Simulation summary

1. TaPd2Ni (space group No. 123), ε_biax = -2.4% in the (001) plane: vdW-DF2 lowest zone-center optical phonon frequency (negative if imaginary) 80.27 cm⁻¹
2. 2H-WS2, ε_biax = -0.75% in the (0001) plane: PBEsol on HSE06 bands + spin-orbit coupling directionally averaged electron mobility at 300 K 249.7 cm²/Vs, average electron mobility in the strained plane at 300 K 247.1 cm²/Vs, out-of-plane electron mobility at 300 K under in-plane strain 254.9 cm²/Vs, 300 K hole mobility μp, avg. over crystal directions 742.7 cm²/Vs, mean in-plane hole mobility at 300 K (plane of strain) 836.4 cm²/Vs, hole mobility perpendicular to the strained plane at 300 K 555.4 cm²/Vs